Calculated properties

Within rev-vdW-DF2, carbon (space group R-3m) is found to have a relative energy E_rel (reference: P63/mmc structure) of 4.74 meV atom⁻¹.